[r2SCAN+rVV10] a shorted capacitor of polar (Pca21) ZrO2 (001) between B-ended TiB2(0001) electrodes, 8 cation planes thick, AlB2-type TiB2 strained to fit the film, abrupt single-domain model, polarization counted from cubic fluorite (remark: this method missed its lab check; includes any change in the interface's bonding): Φ_n(P away from electrode) − Φ_n(P toward electrode) = -0.67 eV, λ_eff of the electrode/film interface = -0.046 Å
[r2SCAN+rVV10] single Co adatom on Cu(111) with 0.25 ML Ag substituted into the top layer (remark: not checked against measurements; the added element's arrangement is assumed): hopping barrier along the easiest diffusion direction = 0.460 eV
[G0W0@ωB97X-D3(BJ)//ωB97X-D3(BJ)] gaseous C2H5Br, name: bromoethane: E_B of occupied level 1 (numbered from the HOMO, degenerate levels grouped) = 10.4 eV, E_B of occupied level 2 (numbered from the HOMO, degenerate levels grouped) = 12.6 eV, E_B of occupied level 3 (numbered from the HOMO, degenerate levels grouped) = 13.6 eV, E_B of occupied level 4 (numbered from the HOMO, degenerate levels grouped) = 14.2 eV, E_B of occupied level 5 (numbered from the HOMO, degenerate levels grouped) = 15.5 eV, E_B of occupied level 6 (numbered from the HOMO, degenerate levels grouped) = 16.4 eV
[PBEsol on HSE06 geometries] polar orthorhombic hafnium oxide (No. 29), lanthanum–tantalum complex (LaHf–TaHf), charge -1, spin 1/2, about C1 symmetry, nucleus: La with 8 O at 2.21 to 2.89 Å, part of the defect, 3.57 Å from the atom with the most spin (remark: the electron may be partly the host's own): Voronoi spin population of the atom = 0.027 electrons
[RPBE] Zr diffusion along the coincidence interface of Cu(001) with TiN(001), matched at 13:9 surface cells, rotated by 33.7°, TiN strained by 1.5% and 1.5% (remark: the same calculation in r2SCAN missed its lab check; an idealized interface; may depend on the cell's width): zirconium interstitial or interstitialcy migration barrier in the [110] direction = 1.89 eV, zirconium interstitial or interstitialcy migration barrier in the [-110] direction = 1.89 eV
[r2SCAN+rVV10 on r2SCAN geometries] single La interstitial in silicon-rich amorphous SiN:H with 13% H content, Fermi level at mid-gap (remark: not checked against measurements; the glass is a bond-switching model): ground-state charge state = 1 e
[r²SCAN] Li_Ta substitutional defect in amorphous TaC, mean over sites (remark: not checked against measurements; a learned potential made the glass; other atoms move most in some hops; some hops don't start from their lowest state; only 2 sites gave a value; sites were chosen for an easy hop of the host's atom): vacancy exchange barrier with a neighboring Ta vacancy = 0.18 eV, vacancy-mechanism activation energy referenced to Ta self-diffusion, ΔE_m − E_b with E_b positive for attraction = -1.15 eV
[binary-encounter-Bethe (BEB) theory on G0W0 levels//ωB97X-D3(BJ)] gaseous WClBr3, name: tribromochlorotungsten (remark: not checked against measurements): maximum total electron-impact ionization cross section = 21.4 Å², electron energy E_max at peak ionization cross section = 63 eV
[HSE06 on r2SCAN+rVV10 geometries] HfS2 (P-3m1) with Nb on 11.1% of the Hf sites (1.7×10²¹ cm⁻³), bulk layered crystal, periodic array of neutral dopants, at the undoped r2SCAN+rVV10 lattice, no spin-orbit coupling (remark: not checked against measurements; its carriers are neither clearly free nor bound): VBM energy of the doped crystal relative to the pristine VBM, after alignment at the host cores = -0.018 eV, spectral weight retained by the valence band edge = 100 %, Nb character of the VBM = 0.1 %
[optB88-vdW on rev-vdW-DF2 geometries] bare monoclinic ZrO2(001), ordered monolayer of the sulfonic acid C18H38O3S (R-SO3H → RSO3* + H*, R = octadecyl, H* on a surface anion), 3.73 molecules per nm², 1 per cell (remark: not checked against measurements; the surface may rebuild to a lower form): reaction energy per molecule relative to the uncoated surface and gas-phase molecules (negative = favorable) = -4.97 eV
[HSE06] alpha-quartz SiO2 (P3221), Al on Si's site next to Zr on Si's site, charge 0, spin 1/2, about C1 symmetry, nucleus: Al with 4 O at 1.69 to 1.80 Å, part of the defect, 1.8 Å from the atom with the most spin (remark: HSE06, which gave the structure, may spread the hole too far; the isotropic part lacks core polarization): ²⁷Al isotropic hyperfine coupling constant = -27.8 MHz, axial part b of the aluminum-27 hyperfine interaction (A∥ = A_iso + 2b) = 0.77 MHz
[PBEsol on rescaled r2SCAN geometries] molybdenum disilicide (No. 139), diffusion of interstitial fluorine (remark: not checked against measurements): activation energy for migration in the (001) plane neglecting zero-point energy = 0.37 eV, ZPE-corrected (001) in-plane migration barrier (ZPE from r2SCAN) = 0.35 eV
[HSE06 on r2SCAN+rVV10 geometries] layered hexagonal (held flat) ZnS with Ca on 8.33% of the cation sites, stress-free, one quasi-random Zn44Ca4S48 cell (remark: not checked against measurements): energy relative to the wurtzite phase = 281.2 meV per formula unit
[PW6B95-D3(BJ)//ωB97X-D3(BJ)] the reactant complex of the gas-phase protolysis Hf(N(CH3)2)3Cp + HCOOH → Hf(N(CH3)2)2(HCOO)Cp + HN(CH3)2, singlet (remark: not checked against measurements): ΔH(298 K) relative to separated reactants = -50.5 kJ mol⁻¹
[RPBE on r2SCAN geometries] AlSc (#221), bismuth dopant on an aluminum site, rich limits set by the pure elements or spontaneous vacancies, ignoring other compounds (remark: not checked against measurements): Bi impurity formation energy in the Sc-rich limit, referenced to bulk Bi = 0.22 eV, Bi impurity formation energy in the Al-rich limit, referenced to bulk Bi = 1.09 eV
[r²SCAN] wurtzite GaN (P63mc), Ca on Ga's site next to Si on Ga's site, charge 0, C1 symmetry, local vibrational mode: the 7th highest of 9, in a phonon gap (remark: its lab check passed, but had no case like this): harmonic frequency = 413 cm-1, harmonic wavenumber for ²⁸Si → ³⁰Si isotopic substitution at the Si atom of the defect = 407 cm-1